First-principles data

Task: estimate the r²SCAN+rVV10 result for a Si dangling bond (backed by two O and one Si) near the interface of SiO2 on Si(110) (1.4 Å into the amorphous SiO2 from interface 1, total charge 0, reaction: Si-H + HCl → Si-Cl + H2) (remark: one path at one site in one model; the products have a lower arrangement; not checked against measurements).
Answer: ΔE of the final state (reference: passivated site alone at q = 0 and free HCl) -0.33 eV